Computed values

Ga₆SbPSe₄ [C2/m]
functional: DFT-PBE
Se-site bond length averaged over the 6 nearest neighbours: 2.784 Å

Se [C2/m]
functional: DFT-PBEsol
Se-site bond length averaged over the 6 nearest neighbours: 2.809 Å

Sr₂PtSeO₆ [C2/m]
functional: DFT-PBEsol
Se-site bond length averaged over the 6 nearest neighbours: 1.832 Å

Li₂FeSe₃ [C2/m]
functional: DFT-PBEsol
Se-site bond length averaged over the 6 nearest neighbours: 2.601 Å